First-principles data

Q: What does r²SCAN+D3(BJ) give for the (11-20) Ca2LaZn2Ga2 surface (R-3m) (slab thickness = 8.8 Å)?
A: The work function is 3.4 eV.

Q: What does r²SCAN+SOC give for La6Ge2Te3S (P-1)?
A: The density of states within about 0.4 eV of the Fermi level is 0.375 states/eV per atom.

Q: What does DFT (r2SCAN) give for the (11-20) surface of PdNi5 (P-6m2) (3.8 Å film)?
A: The surface energy is 2.0 J/m².

Q: What does CAM-B3LYP give for W substituting for Hf in HfO2 (P42/nmc) (25% W)?
A: The calculated widest gap near the Fermi level is 6.079 eV, the calculated gap between filled and empty levels is 6.079 eV, the net spin moment of the cell is 2 μB and the largest spin moment on one atom is 1.158 μB.
Experiment gives undoped HfO2 (monoclinic, P21/c) a band gap of 5.8 eV.

Q: What does r²SCAN+D3(BJ)-ATM give for V_{In}⁰ in Nb5In (P4/mmm) (In-rich case, periodic cell with 24 atoms)?
A: The defect formation energy is 2.8 eV.

Task: estimate the DFT-PBEsol result for LaNiFeAl2 (P4/nmm).
Answer: calculated band gap 0.0 eV

Task: estimate the DFT (r2SCAN) result for the (110) RuPt3 surface (P4/mmm) (slab thickness = 5.8 Å).
Answer: mean distance to the nearest neighbour 2.667 Å, distance between the film's outermost nuclei 3.833 Å and shortest distance between two atoms 2.625 Å

Q: What does AM05 give for In_{Ti} in L12 TiIr3 (Pm-3m) (substituted fraction x = 1/8)?
A: The density of states within about 0.4 eV of the Fermi level is 0.776 states/eV per atom.

Q: What does DFT (r2SCAN) give for a neutral O vacancy (site 3 of 3) in Ba3Ta2O7 (I4/mmm) (24-atom cell)?
A: The density of states within about 0.4 eV of the Fermi level is 0.347 states/eV per atom.

Task: estimate the DFT (r2SCAN) result for MnCrIr6 (P-6m2).
Answer: energy of formation -0.2 eV per atom

Q: What does DFT (r2SCAN) give for the (110) Sr3Pd2Ge4 surface (C2/m) (slab thickness = 7.8 Å)?
A: The mean distance to the nearest neighbour is 2.645 Å, the distance between the film's outermost nuclei is 6.405 Å and the shortest distance between two atoms is 2.401 Å.

Q: What does PET-OMat-S (machine-learned potential) give for V_{S}⁰ in spinel Sc2MnS4 (28-atom cell, μi = μi(pure element)) (remark: not the ground state)?
A: The defect formation energy is 3.7 eV.

Task: estimate the hybrid DFT (HSE06) result for the (110) La2ScAg surface (P4mm) (slab thickness = 15.1 Å) (remark: doubtful: it includes the strain energy of another functional's geometry).
Answer: surface energy 0.7 J/m²

Q: What does rMS-RPBEl give for NbPdSi (Pnma)?
A: The density of states within about 0.4 eV of the Fermi level is 0.546 states/eV per atom.

Task: estimate the HSE06+D3(BJ) result for Na_{Ti} in ordered Zr0.5Ti0.5Te2 (P2/m) (substituted fraction x = 1/4).
Answer: substitution energy 2.4 eV

Task: estimate the SevenNet-0 (machine-learned potential) result for Fe_{Co} in CoSi4 (P3_121) (substituted fraction x = 1/6).
Answer: substitution energy -0.4 eV